First-principles data

PET-OMat-S (machine-learned potential) predicts that intermetallic IrAgZnGa (space group #216) has a lowest optical phonon at the zone centre (negative if imaginary) of 95.03 cm⁻¹.

MACE-MPA-0 (machine-learned potential) predicts that intermetallic TaMnRu6 (space group #123) has a lowest optical phonon at the zone centre (negative if imaginary) of 90.71 cm⁻¹.

PBEsol gives Hg1 Mg1 Se1 Te1 (space group #25) a lowest optical phonon at the zone centre (negative if imaginary) of 27.52 cm⁻¹.

PET-OMat-S+D3(BJ) (machine-learned potential) gives C5H5NSe3 (space group #2) a lowest optical phonon at the zone centre (negative if imaginary) of 32.92 cm⁻¹.